Computed values

r²SCAN+rVV10 with HSE06 band edges run on AlSr₂Te₅Y (#36), point defect Y_Sr, crystallographic site 4a located at 0, 0.12, 0.36 (remark: further charges may be stable) finished: transition level ε(0/1+) measured from the VBM = 1.74 eV, transition level ε(0/1+) measured down from the CBM = 0.03 eV
PBE0 run on monoclinic hafnium oxide, S_O–Y_Hf pair (remark: the host may rearrange around S_O–Y_Hf(+5); S_O–Y_Hf(+5) may not be converged; a level of S_O–Y_Hf may be missing) finished: transition level ε(3+/5+) measured from the VBM = 1.68 eV